Crystal, System, Method, Remark, "S binding energy at fixed charge state q = 0 (free-atom reference, positive = bound) [eV]"
V_O with added S near the a-HfO2/a-InGa3Zn2O8 interface, "depth in a-HfO2 = 0.2 Å, relative to interface 1", r2SCAN, one site in one model; includes a wider rearrangement of the stack; not checked against measurements, 4.61